Simulation summary

compound & space group & system & functional & remark & result \\
\hline
InBi4Se7 & P-3m1 & - & HSE06 hybrid DFT & - & computed band-gap energy 0.00 eV \\
Ti5Co & Cmmm & - & PET-OMat-S (machine-learned potential) & - & bulk modulus B_0 117 GPa \\
NdAlH6 & R-3m & - & DFT (PBEsol) & not the ground state & cell volume per atom 8.6 Å³/atom \\
Ga2S3 & Cm & uniaxial strain ∥ [001]: +1.6%, transverse dimensions constant & r2SCAN meta-GGA & doubtful & direction-averaged hole mass m_h (harmonic mean) 1.120 m_e \\
PbMnCdF6 & P312 & using the PbMnZnF6 cell parameters & rSCAN & - & direction-averaged hole mass m_h (harmonic mean) 2.679 m_e; maximum atom-resolved spin moment 4.581 μ_B \\
PdNi4Cu4In3 & P3m1 & at 3 GPa & HISS & - & computed band-gap energy 0.00 eV \\
InSnAs & I4mm & - & SCAN+rVV10 & - & cell volume per atom 24.1 Å³/atom \\
TiSHI & R3m & - & SevenNet-l3i5+D3(BJ) (machine-learned potential) & - & elastic stiffness coefficient c44 12.25 GPa; ν_H 0.315 \\
TiNBr & R-3m & +0.75% equibiaxial strain in (0001) & r2SCAN+D3(BJ) & - & perpendicular strain ε_⊥ along the (0001) normal -0.464 % \\
Ga3AlN4 & P3m1 & uniaxial strain ∥ [0001]: +1.6%, transverse dimensions constant & PET-MAD-S 1.6 (machine-learned potential) & - & strain energy E_s 3.443 meV atom⁻¹; tension-positive uniaxial stress 6.048 GPa \\
Ba3Ge4 & Immm & - & DFT (PBEsol) & - & ΔE_f -0.60 eV/atom \\
Tl2MgH4 & I4/mmm & - & AM05 & doubtful: the cell is unstable against strain in DFT & elastic stiffness coefficient c11 46.81 GPa; elastic stiffness coefficient c12 12.26 GPa; elastic stiffness coefficient c13 6.56 GPa; elastic stiffness coefficient c33 34.90 GPa; elastic stiffness coefficient c44 -15.81 GPa \\
Ca2Pt2Pd2P3 & I-4m2 & - & HSE06 hybrid DFT & - & N(E) within ~0.2 eV of E_F 0.234 states/eV per atom \\
MgHg2Te3 & Cc & - & SevenNet-0 (machine-learned potential) & - & shear modulus (VRH average) 10.43 GPa; E_VRH 28.42 GPa; ν_H 0.362; longitudinal sound speed in the polycrystalline material 2.792 km/s; shear sound speed (polycrystalline) 1.298 km/s; Θ_D (elastic) 131.7 K \\
PtRhCo8 & P4/m & +3% equibiaxial strain in (001) & r2SCAN meta-GGA & - & net magnetic moment μ 1.67 μB per atom \\
Mg2HgZn2S5 & I-4m2 & - & DFT (PBEsol) & - & cell volume per atom 21.7 Å³/atom \\